When carbon diselenide (Cmce) (external pressure of 0.5 GPa) is calculated with TM, the calculated band gap is 1.81 eV.

We ran rev-vdW-DF2 on ZrTeSe (P-3m1) and found that its density of states within about 0.4 eV of the Fermi energy is 0.297 states/eV per atom.

We ran DFT (LDA) on BaIrSiO6 (P312) (+6.75% shear, axes [0001] and [11-20]) and found that its magnetic moment per atom is 0.08 μB/atom.

We ran MACE-MPA-0 (machine-learned potential) on intermetallic TaCoNi (Cmcm) and found that its B0 is 248 GPa.